Calculated properties

amorphous SiO2 with 4.1 OH per nm², etch step (*O)3SiF + HCl(g) + NH3(g) → (*O)2SiClF + *OH + NH3(g) (HCl breaking the Si-O back bond, with NH3 as the proton's relay), at the Si that starts bonded to F at 1.58, O at 1.60, O at 1.61 and O at 1.63 Å, whose 1.63 Å bond breaks, 1.45 nm² cell by HSE06-D3(BJ)//r²SCAN+rVV10 (remark: r2SCAN+rVV10 missed its lab check on barriers; a higher saddle may lie on the way; a proton is already shared or passed in the adsorbed state; one patch of a glass that a learned potential made; one site of one small amorphous model; the reference surface relaxed to a lower form; the saddle covers only a later part of the step; the surface is metastable, as it has a lower form) → E(TS) − E(adsorbed reactants) 1.53 eV